First-principles data

According to r2SCAN, Mg at the Ga position complexed with O at the N position in GaN (charge 0) has a mean Bader charge per atom for 3 Ga atoms lying 2.5 Å from the defect center of 1.65 e, a mean Bader charge per atom for 2 N atoms lying 2.5 Å from the defect center of -1.73 e, a Q_N (Bader, single atom at r = 2.6 Å from the defect centre) of -1.73 e, a mean Bader charge per atom for 2 N atoms lying 3.3 Å from the defect center of -1.61 e, a mean Bader charge per atom for 2 Ga atoms lying 3.3 Å from the defect center of 1.61 e and a mean Bader charge per atom for 2 N atoms lying 3.7 Å from the defect center of -1.62 e.

According to r2SCAN, S at the O position in monoclinic Ga2O3 (charge +2, on the O site with 3 Ga at 1.84 to 1.94 Å, atom: Ga with 3 O at 1.80 to 1.84 Å and 1 S at 2.25 Å, 2.2 Å from the defect) has a QTAIM atomic charge of Ga in the ground state of 1.80 e and a Bader charge difference Δq of Ga (defective minus pristine crystal) of -0.11 e.

According to r2SCAN, Cl on As's site in zinc-blende GaAs (F-43m) (charge +2) has a Q_Ga (Bader, single atom at r = 2.7 Å from the defect centre) of 0.73 e, a mean Bader charge per atom for 3 Ga atoms lying 2.8 Å from the defect center of 0.71 e, a mean Bader charge per atom for 9 As atoms lying 4.0 Å from the defect center of -0.65 e and a mean Bader charge per atom for 3 As atoms lying 4.1 Å from the defect center of -0.65 e.

At the r²SCAN on r²SCAN+rVV10 geometries level, a surface Ga atom (bonded to 5 O; 4.1 Å below the adsorbate-free surface's top heavy atom) beside reacted GaMe3 (split into C2H6Ga (on O) and CH3 (on Ga)) on pristine surface of amorphous InGaZnO4 (coverage 0.86 per nm²) (remark: one small patch, and a learned potential made the glass; other products may be lower) shows an atoms-in-molecules (AIM) charge on Ga in the ground state of 1.91 e and an atoms-in-molecules (AIM) charge on Ga with the core vacancy present and its charge counted of 2.26 e.